At the r2SCAN+rVV10 level, LuRh2 (100) (Fd-3m) grown on NbB (010) (Cmcm) shows a work of separation W_sep of 4.91 J/m², a closest atomic contact across the interface of 2.30 Å and a CPD of 0.376 eV.
At the HSE06+SOC level, InxGa1−xP (x = 0.5)/In0.125Al0.5Ga0.375As0.75P0.25 on a (001) GaAs substrate shows an Ec(In0.125Al0.5Ga0.375As0.75P0.25) - Ec(In0.5Ga0.5P) of 0.138 eV, an Ev(In0.5Ga0.5P) - Ev(In0.125Al0.5Ga0.375As0.75P0.25) of -0.127 eV, a computed energy gap of In0.5Ga0.5P of 1.94 eV and a computed energy gap of In0.125Al0.5Ga0.375As0.75P0.25 of 1.95 eV.